DFT results

Crystal, Space group, Functional, Enthalpy of formation [eV atom⁻¹]
Co5Pd, "P-3m1, trigonal", DFT (PBEsol), 0.08